Simulation summary

[r2SCAN] a-InGaZnO (In:Ga:Zn = 1:4:1), O atom (bonded to 1 In and 2 Ga; 2.58 Å from the defect) at interstitial H (charge -1; as a hydroxyl; nearest metals In at 2.4 Å, Ga at 2.5 Å, Ga at 2.7 Å, In at 2.8 Å and In at 2.8 Å) (remark: not checked against measurements; a learned potential made the glass; metals trap two of the electrons, and in HSE06 such forms are almost never as stable as charge +1; includes a lasting rearrangement of the glass; without the cell's charged background, about 0.2 eV higher per unit of positive charge; with the core hole its sign may differ): initial-state O 1s binding energy relative to the average for oxygen in the defect-free film = 0.00 eV, initial-state chemical shift of the O 1s XPS binding energy from the same atom's defect-free value = -0.38 eV
[r2SCAN] a-InGaZnO (In:Ga:Zn = 2:1:3), O atom (neighbours Zn at 2.00 Å (which has 4 O), Zn at 2.02 Å (4 O), Zn at 2.07 Å (4 O), In at 2.12 Å (4 O); 2.32 Å from the defect) at an O vacancy (charge +2; the missing O was bonded to 2 In and 1 Zn; nearest metals Zn at 2.1 Å, In at 2.4 Å, In at 2.8 Å, Zn at 3.1 Å and Zn at 3.1 Å) (remark: such values missed their lab check; a learned potential made the glass; includes a lasting rearrangement of the glass): ¹⁷O quadrupolar coupling constant C_Q = 1.17 MHz, quadrupole asymmetry parameter η = 0.47
[HISS] alpha-Al2O3 in R-3c, Ag on Al's site, net spin 0 μB at charge +2 and 1 μB at charge +1 (remark: such values missed their lab check): E_rel (q = +2, from the q = +1 geometry) = 1.10 eV, Huang–Rhys factor for lattice relaxation after the charge-state change +1 → +2, evaluated in charge state +2 = 15, effective phonon energy at charge +2, +2/+1 configuration coordinate = 63 meV, E_rel (q = +1, from the q = +2 geometry) = 1.24 eV, Huang–Rhys factor for lattice relaxation after the charge-state change +2 → +1, evaluated in charge state +1 = 17, effective phonon energy at charge +1, +2/+1 configuration coordinate = 63 meV
[HSE06-D3(BJ)//r²SCAN+rVV10] Si(100)-(2×1) slab fully H-capped at the dimers, one H per dimer atom, etch step (*Si)SiF3 + HF(g) + NH3(g) → *SiH + NH3(g) + SiF4(g) (HF breaking the last Si-Si back bond, with NH3 as the proton's relay; once the site has reacted with 2 HF), 1.18 nm² surface cell (remark: r2SCAN+rVV10 missed its lab check on barriers; a higher saddle may lie on the way): energy barrier from the adsorbed state = 0.57 eV
[PBEsol] Mg4/Ru(0001), lowest-energy geometry found, no chemical reaction with the support (remark: the same calculation in r2SCAN+rVV10 missed its lab check; the program warned about an electronic state): ΔE for detaching one adatom to infinite separation on the surface = -0.19 eV
[HSE06] bixbyite In2O3 in Ia-3, defect pair of fluorine at an interstitial site and a hafnium-on-indium substitution (F_i–Hf_In), charge +1, spin 1/2, on the In site with 6 O at a mean 2.19 Å, about C1 symmetry, nucleus: O with 1 Hf at 2.12 Å, 2 In at 2.13 to 2.34 Å and 1 F at 2.23 Å, with the most spin (remark: a lower, rearranged state exists): integrated p spin density inside the atomic PAW sphere = 0.687 electrons
[optB88-vdW//rev-vdW-DF2] Ta(CH3)2(NH)* → Ta(CH3)2* + NH* on TaN(10-11) (ε phase, N-term.) (remark: this method puts whole depositions too far uphill): Δ_rE for separately adsorbed species = 0.51 eV
[r²SCAN+rVV10//rev-vdW-DF2] surface reaction Ir(CH2CHCH2)2(ads) + O(ads) → Ir(CH2CHCH2)(ads) + CH2CH(CH2)O(ads) on Ir(100) (remark: the same calculation in rev-vdW-DF2 missed its lab check; only an estimate, as no saddle converged): activation energy relative to the separately adsorbed reactants = 3.16 eV
[HSE06 ΔSCF on r²SCAN+rVV10 geometries] bare β-Si3N4(0001), S atom (in F2S; bonded to 2 F, and to 2 N of the surface) of reacted SF6 (split into F2S (on N) and 4 × F (on Si)), coverage 0.67 per nm² (remark: not checked against measurements; the surface is metastable, as it has a lower form; other products may be lower): shift in S 2p3/2 core ionisation energy relative to sulfur attached to 6 F in SF6 gas = -5.21 eV
[LAK on r²SCAN geometries] a-InGaZnO (In:Ga:Zn = 1:1:4), Zn atom (bonded to 4 O at 1.90 to 2.00 Å), quenched structure 5, no defects (remark: such values missed their lab check; a learned potential made the glass; the sign means little, as η is near 1): ⁶⁷Zn NQCC (C_Q) = -17.3 MHz
[RPBE//rev-vdW-DF2] bond-breaking step HCOOH* → COOH* + hydrogen adatom on rhodium (211) with a preadsorbed CO density of 9.4 nm⁻², surface cell area 1.07 nm² (remark: the barrier may be too high, as the path starts above the reactants' lowest state): transition-state energy relative to that on the clean surface, both referenced to the gas phase = 1.70 eV
[rev-vdW-DF2] inward diffusion of N at the Si-terminated ZrSi2(021) surface, axes c < a < b, the most weakly bound atom of an adsorbed layer of 9.8 N atoms/nm² (6 per cell), with the others left on the surface, from its most stable site on the surface to that up to 2.58 Å deep (remark: not checked against measurements; the layer reconstructs the surface, and other reconstructions may be lower): E_a (overall, without ZPE) = 0.45 eV, zero-point vibrational energy (ZPVE) correction to the barrier height = -0.02 eV, frequency factor at 300 °C = 6.3e+12 s⁻¹
[r²SCAN+rVV10] SiMe3(NMe2) adsorbed on GaAs(100)-(2×2), ending in As-S pairs, 0.78 intact molecules per nm²: total Bader charge summed over the adsorbate atoms, net of nuclear charge = 0.03 e, vacuum level shift upon adsorption = -0.54 eV
[HISS] 4H-SiC, defect pair of a magnesium-on-silicon substitution and a boron-on-carbon substitution (MgSi–BC), C(k) and Si(k) sites, spin moment 2 μB in the +1 charge state and 1 μB in the 0 charge state, with the 0 state in a metastable geometry (remark: one charge is never the lowest (negative U)): mass-weighted lattice relaxation ΔQ between the +1 and 0 charge states = 1.03 amu^½ Å, maximum ionic displacement between the +1 and 0 charge states = 0.09 Å
[PBEsol ΔSCF on r²SCAN+rVV10 geometries] AlN(0001) surface with three F atoms per four surface Al atoms, surface Al atom (bonded to 3 N and F; 1.8 Å below the adsorbate-free surface's top heavy atom; one of 2 alike) beside intact adsorbed PH3, adsorption density 1.00 nm⁻² (remark: its lab check passed, but had no case like this; the slab has an unscreened polarization field; the slab's own field lowers the top's lines by roughly 0.55 eV against the substrate's; a bond of the surface opens): Al 2p3/2 relative binding energy (substrate line set to zero) = 0.86 eV
[HSE06] nitrided-SiO2/Si(001), Si dangling bond (backed by three Si, a centre of the Pb family) near the interface, 1.0 Å into the Si from interface 1, total charge 0, reaction: Si• + H2 → Si-H + H (remark: one path at one site in one model; this method missed its lab check): reaction energy at infinite separation of reactants and products = 1.30 eV
[LAK on r²SCAN geometries] amorphous Ga-Zn oxide (Ga:Zn = 1:1), O atom (of a hydroxyl; neighbours Ga at 1.89 Å (which has 4 O), Zn at 2.01 Å (4 O), Zn at 2.25 Å (4 O); H at 1.011 Å; 1.01 Å from the defect) at interstitial H (charge +1; as a hydroxyl; nearest metals Ga at 2.3 Å, Zn at 2.4 Å, Zn at 2.5 Å, Ga at 2.7 Å and Ga at 2.8 Å) (remark: such values missed their lab check; a learned potential made the glass; the sign means little, as η is near 1): ¹⁷O quadrupolar coupling constant C_Q = 4.31 MHz, quadrupole asymmetry parameter η = 0.90
[HISS + transition-state theory with a kT/h prefactor] O vacancy near the interface of Al2O3 on cation-terminated In0.5Ga0.5As(001), 0.0 Å into the amorphous Al2O3 from interface 2, the lower cation-terminated (001) face of In0.5Ga0.5As against Al2O3, total charge +1, reaction: H in the O vacancy → the vacancy + H on a nearby anion (remark: one path at one site in one model; the products have a lower arrangement; not checked against measurements): log10 of the ZPE-corrected reverse rate constant in s⁻¹ at 125 °C = 3.6, log10 of the ZPE-corrected reverse rate constant in s⁻¹ at 400 °C = 7.6
[RPBE on r²SCAN geometries] AlOs in Pm-3m, tungsten diffusion via vacancies, substitutional on the Al site, paired with V_Al (remark: not checked against measurements; activation energies built on it missed their lab check): migration barrier in all three dimensions = 5.13 eV, energy of the highest solute–vacancy exchange transition state above the lowest-energy solute–vacancy pair = 5.13 eV
[optB88-vdW on rev-vdW-DF2 geometries] pristine (001) facet of monoclinic-phase HfO2, ordered monolayer of the carboxylic acid C12H22O2 (R-COOH → RCOO* + H*, R = undec-10-enyl, H* on a surface anion), 2.53 molecules per square nanometre, with 2 in the computational cell (remark: not checked against measurements; the surface may rebuild to a lower form; includes a rearrangement of the surface): ΔE_rxn per molecule (vs uncoated surface + gas, negative if favourable) = -3.72 eV
[dielectric-dependent r²SCAN hybrid on r²SCAN geometries] Ge in Fd-3m, Ti on Ge's site at the perfect screw dislocation, Burgers vector 1/2⟨110⟩, line along ⟨110⟩, core structure: glide set, reconstructed with a double period, one defect per 16.1 Å of line (remark: the same calculation in r2SCAN missed its lab check in Si; the clean core has a lower form, which was corrected for; an electronic state is unsure): E_b to the dislocation, attraction positive, E_F − E_VBM = 48% of E_g, q = -1 at the core and 0 in the bulk = 1.17 eV
[optB88-vdW//rev-vdW-DF2] Cu(acac)2 adsorbed on Al-terminated θ-CuAl2(001) precovered with 16.4 H per nm², 1.83 nm² cell, acac: acetylacetonate (remark: the same calculation in rev-vdW-DF2 missed its lab check on clean surfaces; the surface itself rearranges; the layer rearranges into a higher form than its reference, and a lower one may exist; it may split as it lands; may include a further rebuilding of the surface; the clean surface was searched harder than the layer; it binds differently on the clean surface): ΔE_ads relative to the clean surface (positive = weaker adsorption) = 0.49 eV
[ωB97M-V/C-PCM//B3LYP-D4] aqueous cleavage of the Si-O bond of Si(OH)3-OAs(OH)2 (a cluster model of arsenic-doped oxide) by H3PO4 with H3O⁺, 3 extra explicit H2O, [preassociated etchant] = 1 M, associative mechanism (remark: this method missed its lab check; the change with temperature is unreliable): common logarithm of the transition-state theory (TST) rate per bond per second with 1 molar pre-associated etchant at 80 °C = 0.8, common logarithm of the transition-state theory (TST) rate per bond per second with 1 molar pre-associated etchant at 160 °C = 1.0
[HSE06 on r²SCAN geometries] amorphous indium gallium oxide with an atomic In:Ga ratio of 1:2, Ga atom (bonded to 5 O; 3.71 Å from the defect) at an O vacancy (charge +2; the missing O was bonded to 2 In and 2 Ga; nearest metals In at 2.0 Å, Ga at 2.3 Å, Ga at 2.4 Å, In at 2.5 Å and In at 3.5 Å) (remark: such values missed their lab check; a learned potential made the glass): ⁷¹Ga C_Q = -12.3 MHz
[LAK on r²SCAN geometries] amorphous gallium zinc oxide with an atomic Ga:Zn ratio of 2:1, O atom (bonded to 1 Ga and 2 Zn; 3.32 Å from the defect) at interstitial H (charge +1; as a hydroxyl; nearest metals Zn at 2.4 Å, Ga at 2.4 Å, Ga at 2.6 Å, Zn at 2.6 Å and Ga at 2.8 Å) (remark: such values missed their lab check; a learned potential made the glass; includes a lasting rearrangement of the glass): ¹⁷O quadrupolar coupling constant C_Q = 4.38 MHz
[LDA] polar Pca2₁ Hf0.5Zr0.5O2 with cation-site fractions of 6.25% Y and 6.25% Ta, in-plane lattice fixed to the polar phase's (001) plane at 0% biaxial strain, most stable orientation of this phase, one Hf14Zr14Y2Ta2O64 special quasirandom structure (remark: not checked against measurements): energy difference from the polar Pca2_1 film, E − E_film(Pca2_1) = 0.0 meV per formula unit
[r2SCAN] a-InGaZnO (In:Ga:Zn = 3:2:1), O atom (bonded to 1 In and 3 Ga; to 3 Ga without the defect; 2.56 Å from the defect) at interstitial H (charge +1; as a hydroxyl; nearest metals Ga at 2.4 Å, Ga at 2.6 Å, Ga at 2.6 Å, In at 2.6 Å and In at 2.9 Å) (remark: such values missed their lab check; a learned potential made the glass): ¹⁷O quadrupolar coupling constant C_Q = 3.95 MHz, quadrupole asymmetry parameter η = 0.85
[r2SCAN] F-43m phase of ZnSe with Na-for-Zn substitution at 6.25% of the Zn positions (doping level 1.4×10²¹ cm⁻³), neutral dopants in a periodic supercell, undoped r2SCAN lattice parameters, without SOC (remark: the same calculation in HSE06 missed its lab check): calculated energy gap change due to doping, between the band edges of host character = 0.112 eV
[LC-ωPBE-D3(BJ)/SMD//B3LYP-D4] Sn–O bond cleavage in Sn(OH)3-OSn(OH)3 (a cluster model of SnO2) by F⁻ in aqueous solution, 6 additional explicit water molecules, 1 M etchant, pathway in which the metal first binds the incoming group (remark: this method missed its lab check; no saddle was found, so a constrained structure stands in for it; includes the metal's uptake of water; the metal may hold too few waters; forms with a further bridge, which can be much lower, were left out): ΔG_TS2 relative to the free reactants (Sn-O breaking, T = 25 °C) = -89.6 kJ/mol
[HSE06] V_O near the a-Hf0.5Zr0.5O2/a-SiO2 interface, 1.9 Å into the amorphous Hf0.5Zr0.5O2 from interface 1, total charge +1, reaction: H in the O vacancy → the vacancy + H on a nearby anion (remark: one path at one site in one model; the products have a lower arrangement; not checked against measurements): energy of the transition state relative to the final state = 0.45 eV, ΔE_rxn = 2.36 eV
[ωB97M-V//ωB97X-D3(BJ)] gas-phase dissociation Hf(SiCl3)(NMe2)3⁻ → Hf(NMe2)3 + SiCl3⁻ (remark: not checked against measurements): energy of dissociation at 0 K = 1.10 eV
[BEEF-vdW on rescaled rev-vdW-DF2 geometries] subsurface interstitial F under the Cu(100) surface, the most weakly bound atom of an adsorbed layer of 5.1 F atoms/nm² (3 per cell), with the others left on the surface, most stable site 2.15 to 4.3 Å deep (remark: the same calculation in rev-vdW-DF2 missed its lab check on pure metals; metastable, as a structure with another adatom moved lies lower): ΔE vs. F(ads) = 2.64 eV